DFT results

a Zr2TiZn3(101) slab in P4/mmm (6.1-Å-thick slab) was studied in vdW-DF3-opt1, where its density of electronic states g(E) within roughly 0.2 eV on either side of the Fermi level equals 1.368 states/eV per atom.